Simulation summary

CH3CHOH* → CH2CHOH* + H* on Ru(0001) was studied in r2SCAN+rVV10//rev-vdW-DF2 (remark: the same calculation in rev-vdW-DF2 missed its lab check), where its activation barrier from the adsorbed reactant equals 0.40 eV.

LiNbO3 (R3c, no. 161) (structure type LiNbO3, compressive load ∥ [10-10], other σij = 0) was studied in RPBE (remark: past the first instability in r2SCAN), where its true compressive stress (at 17% compressive strain) equals 36.2 GPa and its true compressive stress (at 17.5% compressive strain) equals 37.0 GPa.

A recoiling C atom in CSi (F-43m, no. 216) (primary knock-on atom with 4 bonds to Si, given 18.8 eV of kinetic energy roughly 3° from [100], 52° from head-on with a bonded neighbor, aimed 0.2 Å wide of the C atom 4.3 Å ahead, one 184-atom simulation at 0 K) was studied in HSE06 on r2SCAN geometries (remark: not checked against measurements), where its potential energy over the perfect crystal's (at the trajectory's highest frame) equals 17.03 eV.

Within HSE06-D3(BJ)//r2SCAN+rVV10, the reaction C3H9OSi* + H2O → C3H10OSi + OH* at a full inhibitor layer of (dimethylamino)trimethylsilane (bound by SiMe3(NMe2) + H* → SiC3H9* + C2H7N; 2.8 per nm²) on Cu2O(100) with a bridging OH density of 5.6 nm⁻², as a model of the native oxide on Cu (slab cell with a surface area of 1.43 nm²) (remark: r2SCAN+rVV10 missed its lab check on layers' densities and losses) is found to have a reaction energy (from the separated reactants to the separated products) of 0.54 eV.

Ti(cyclo[CCHCHCHCH])* dissociation on Al-terminated Al3Ti(110) (forming Ti* + cyclo[CCHCHCHCH]*) was studied in r2SCAN+rVV10//rev-vdW-DF2 (remark: this method puts whole depositions too far uphill), where its reaction energy (each species adsorbed separately) equals 1.96 eV.

Within rev-vdW-DF2//r2SCAN+rVV10, the reaction CoCp(CO)2 → Co(C5H5)(CO)* + CO* (dissociative adsorption) on W(110) clean surface (lateral cell area of 1.13 nm²) (remark: not checked against measurements) is found to have an adsorption energy before reaction (negative if bound) of -4.10 eV, a reaction energy (from the separated reactants to the product) of -4.45 eV and a reaction energy (from the separated reactants to the product, at the best site found) of -4.77 eV.

Within r2SCAN+rVV10, the reaction MoO2Cl2 → MoO2Cl2* (between the inhibitors) at a full inhibitor layer of butanoic acid (bound by nPrCOOH → C4H7O* + O* + ½ H2; 3.9 per nm²) on clean Mo(110) surface (slab cell with a surface area of 1.54 nm²) (remark: not checked against measurements; the inhibitors move aside, over an unknown barrier) is found to have a reaction energy (from the separated reactants to the adsorbed products) of -2.51 eV.

Within DFT (r2SCAN), an oxygen divacancy (V(O)–V(O)) in GaInO4Zn (P2/m, no. 10) (Ga and Zn ordered in rows, charge +2, on the O site with 1 Zn at 1.98 Å and 3 In at 2.15 to 2.17 Å, atom: In with 4 O at 2.16 to 2.30 Å, 2.0 Å from the defect) (remark: the vacancy's electrons may be shared out unevenly) is found to have a Bader charge of In (ground state) of 1.35 e and a change in the Bader charge of In (from the perfect crystal) of -0.59 e.

the reaction Ti(CH3NCH2)(N(CH3)2)Cl2* → Ti(N(CH3)2)Cl2* + CH3NCH2* on N/Ti-terminated TiN(100) was studied in rev-vdW-DF2 (remark: this method missed its lab check), where its activation barrier from the adsorbed reactant equals 1.12 eV.

InLa2Ni2 (Pbam, no. 55) (r2SCAN cell and atomic positions, with b > a > c) was studied in hybrid DFT (HSE06), where its ballistic conductance per area (across the (111) plane) equals 0.388 ×10¹⁵ S/m².

Within r2SCAN-D4//ωB97X-D3(BJ), the product complex of the gas-phase ligand exchange VOCl3 + Al(CH3)3 → VO(CH3)Cl2 + Al(CH3)2Cl (singlet) (remark: not checked against measurements) is found to have an enthalpy at 298 K relative to the separated reactants of -111.6 kJ/mol.

CH2CHCH2(ads) → CH2CHCH(ads) + H(ads) on Si-terminated NiSi2(111) was studied in rev-vdW-DF2 (remark: this method missed its lab check), where its activation barrier from the adsorbed reactant equals 1.54 eV.

the reaction in water in which the HO2⁻ anion oxidizes the Si–H bond of SiH3-H (3 extra explicit H2O, [etchant] = 1 M, multistep oxidation pathway) was studied in PBE0-D3(BJ)/SMD//B3LYP-D4 (remark: this method missed its lab check; the change with temperature is unreliable), where its log10 of the Eyring rate per bond in s⁻¹ (80 °C, 1 mol/L of etchant) equals 1.8.

Within scalar-relativistic r2SCAN, the He + Pd system (two neutral atoms in free space) (lowest-energy state found, μ > 0 for Pd(δ+) polarity) is found to have a dipole moment (1.3 Å apart) of 1.17 D, a dipole moment (1.4 Å apart) of 0.91 D, a dipole moment (1.5 Å apart) of 0.68 D, a dipole moment (1.6 Å apart) of 0.48 D, a dipole moment (1.8 Å apart) of 0.19 D and a dipole moment (2 Å apart) of 0.02 D.

Al5Br2La4 (Cmmm, no. 65) (r2SCAN cell and atomic positions, with b > a > c) was studied in DFT (r2SCAN), where its mean Fermi velocity equals 3.30 ×10⁵ m/s.

Within harmonic transition-state theory on RPBE//rev-vdW-DF2, SiIN(C(CH3)(NCH3))(CH3)* → SiN(C(CH3)(NCH3))(CH3)* + I* on the Ni-terminated δ-Ni2Si(100) surface (b < a < c) (remark: the surface itself rearranges) is found to have a log10 of the backward rate constant in s⁻¹ (300 °C, per site at unit coverages) of 3.7.